Calculated properties

V3CrRu4 [Im-3m] was studied in r2SCAN (remark: doubtful: the cell and its end members may not have kept one structure), where its energy of mixing from VRu and CrRu in the Pm-3m structure equals -68.63 meV/atom.